{"compound": "BiSbTe3", "space_group": "P2/m", "method": "r²SCAN+D3(BJ)", "ρ [g/cc]": 6.987, "avg. NN distance rNN [Å]": 3.046, "a [Å]": 7.522, "length of lattice vector b [Å]": 4.333, "cell parameter along the c axis [Å]": 10.71, "lattice angle β of the conventional cell [deg]": 103.6}
{"compound": "trigonal SnCu2", "space_group": "P-3m1", "method": "r2SCAN meta-GGA", "ρ [g/cc]": 8.725, "avg. NN distance rNN [Å]": 2.637, "a [Å]": 4.435, "cell parameter along the c axis [Å]": 5.492, "avg. NN distance at the Sn site (14 neighbors) [Å]": 2.956}